First-principles data

crystal, system, theory, remark, harmonic free energy of adsorption at 10 Pa and 200 °C [eV], harmonic free energy of adsorption at 10 Pa and 300 °C [eV], harmonic free energy of adsorption at 10 Pa and 400 °C [eV]
cyclo[CH2CH2CH2CH2CH2CH2CHCH] surface species on ruthenium (0001), -, optB88-vdW//rev-vdW-DF2, the same calculation in rev-vdW-DF2 missed its lab check on binding energies, -0.45, -0.16, 0.12
CH3 adsorbed on Si-terminated C49-TiSi2(021) (axes a < c < b), -, r2SCAN+rVV10//rev-vdW-DF2, the same calculation in rev-vdW-DF2 missed its lab check on binding energies, -1.41, -1.17, -0.93
Mo(N(CH3)2)4 adsorbed on Mo(321), -, rev-vdW-DF2, "this method missed its lab check on binding energies; some starts fell apart, so it may be short-lived", -2.57, -2.21, -1.84
CH3C(CH2)OH/RuAl(100) (Al-terminated), -, optB88-vdW//rev-vdW-DF2, the same calculation in rev-vdW-DF2 missed its lab check on binding energies, -0.15, 0.13, 0.41
Al(C2H5)Br2 on the Al/Sc-terminated (111) surface of Al3Sc, -, optB88-vdW//rev-vdW-DF2, "the same calculation in rev-vdW-DF2 missed its lab check on binding energies; some starts fell apart, so it may be short-lived", -0.75, -0.48, -0.22
CF2O adsorbed on the Co(0001) surface, -, optB88-vdW//rev-vdW-DF2, the same calculation in rev-vdW-DF2 missed its lab check on binding energies, 0.68, 0.94, 1.19
HN(CH3)2 on the Co/Si-terminated (100) surface of CoSi, -, rev-vdW-DF2, this method missed its lab check on binding energies, -0.15, 0.10, 0.36
H2O on the Co/Si-terminated (110) surface of CoSi2, -, rev-vdW-DF2, this method missed its lab check on binding energies, 0.55, 0.75, 0.95
SiHF3/NiSi2(111) (Si-terminated), -, optB88-vdW//rev-vdW-DF2, the same calculation in rev-vdW-DF2 missed its lab check on binding energies, 0.83, 1.04, 1.25
AlCl/Al3Ti(110) (Al-terminated), -, RPBE//rev-vdW-DF2, the same calculation in rev-vdW-DF2 missed its lab check on binding energies, -0.62, -0.39, -0.16
Si-terminated PtSi(011) slab (axes b < a < c) carrying adsorbed PtCl2(CO)2, -, rev-vdW-DF2, "this method missed its lab check on binding energies; a pose with a barely broken bond is lower; some starts fell apart, so it may be short-lived", -0.46, -0.19, 0.07
AlH2Cl on the Al/Co-terminated (110) surface of CoAl, -, r2SCAN+rVV10//rev-vdW-DF2, the same calculation in rev-vdW-DF2 missed its lab check on binding energies; the slab's lower magnetic state isn't used, -2.88, -2.64, -2.41
cyclo[CH(CH2CH3)CH2CH2CH2CH2] on Ru/Si-terminated CsCl-type RuSi(110), -, rev-vdW-DF2, this method missed its lab check on binding energies, 0.51, 0.78, 1.04
CuO adsorbed on Cu(111), -, rev-vdW-DF2, this method missed its lab check on binding energies, -2.77, -2.52, -2.27
F* on Al/Ni-terminated NiAl(110), -, rev-vdW-DF2, this method missed its lab check on binding energies, -3.92, -3.72, -3.52
SiBr2Cl2/Mo5Si3(110) (Si-terminated), -, rev-vdW-DF2, this method missed its lab check on binding energies, 0.83, 1.09, 1.34
HBr adsorbed on the W(110) surface, -, rev-vdW-DF2, this method missed its lab check on binding energies, 0.58, 0.78, 0.99
AlHCl2 adsorbed on the Ni(111) surface, -, RPBE//rev-vdW-DF2, "the same calculation in rev-vdW-DF2 missed its lab check on binding energies; some starts fell apart, so it may be short-lived", 0.58, 0.83, 1.07
AlF3/Al3Ta(110) (Al-terminated), -, optB88-vdW//rev-vdW-DF2, the same calculation in rev-vdW-DF2 missed its lab check on binding energies, -1.14, -0.88, -0.63
Ni(iPr-dad)2 adsorbed on Ni/Si-terminated NiSi(111), "iPr-dad: 1,4-diisopropyl-1,4-diazabutadiene", optB88-vdW//rev-vdW-DF2, the same calculation in rev-vdW-DF2 missed its lab check on binding energies, -0.40, -0.07, 0.26
CH3Cl* on the Mo/N-terminated β-Mo2N(001) surface, -, rev-vdW-DF2, this method missed its lab check on binding energies, 0.34, 0.55, 0.76
AlClI2 on the Al/Rh-terminated (110) surface of RhAl, -, optB88-vdW//rev-vdW-DF2, "the same calculation in rev-vdW-DF2 missed its lab check on binding energies; a pose with a barely broken bond is lower; some starts fell apart, so it may be short-lived", -1.19, -0.92, -0.66
SiF2 adsorbed on Si-terminated NbSi2(10-12), -, optB88-vdW//rev-vdW-DF2, the same calculation in rev-vdW-DF2 missed its lab check on binding energies, -0.51, -0.26, -0.02
Hacac adsorbed on Si-terminated MnP-type RhSi(011) (axes b < a < c), Hacac: acetylacetone (enol), rev-vdW-DF2, this method missed its lab check on binding energies, 0.01, 0.30, 0.59